Simulation summary

bare molybdenum(110), reaction Zr(NMe2)4 → C8H23N4Zr* + H* (by C-H scission; Zr(NMe2)4 = tetrakis(dimethylamido)zirconium), cell footprint 1.12 nm²
functional: r2SCAN+rVV10
remark: crowded by its periodic images
Bader charge of the reacting Mo atom at the transition state: 0.05 e
Bader charge of the reacting C atom at the transition state: 0.18 e
Bader charge of the reacting H atom at the transition state: -0.18 e